Simulation summary

[HSE06 hybrid DFT] (010)-oriented ClH₂O₂Tb surface (P2₁/m), 3.6-Å-thick slab (remark: not the ground state; doubtful: it includes the strain energy of another functional's geometry): specific surface energy = 0.14 J/m²
[SevenNet-0+D3(BJ) (machine-learned potential)] (010)-oriented ordered HgSe₀.₂Te₀.₈ surface (Cm), 4.6-Å-thick slab: specific surface energy = 0.20 J/m²
[BEEF-vdW] In5Ge (Cmmm), (100) surface, 10.6 Å film (remark: doubtful: it includes the strain energy of another functional's geometry): specific surface energy = 0.28 J/m²
[rVV10] (100)-oriented perovskite strontium hafnium sulfide surface (Pnma), 14.1-Å-thick slab (remark: doubtful: it includes the strain energy of another functional's geometry): specific surface energy = 0.77 J/m²